Calculated properties

Formula, Space group, Method, Result
Co1 Cu3 Nb4 Ti4 W4, P-43m, HISS, calculated band gap 0.0 eV
As1 Lu6 S4, Cmcm, r²SCAN, volume 21 Å³ per atom